Calculated properties

formula & symmetry & system & theory & tunnel current density J_tun at a reverse voltage of 0.3 V [log₁₀ of A/cm²] & tunneling resistance-area product (RA) at zero bias [log₁₀ of Ω cm²] & J_peak (forward tunnelling) [log₁₀ of A/cm²] \\
\hline
Cd3ZnGe2Si2As8 & P-4 & donors: 10, acceptors: 10, bias: 0.3 & Kwant, on bands from HSE06 with spin-orbit coupling & 6.4 & -6.6 & 5.4 \\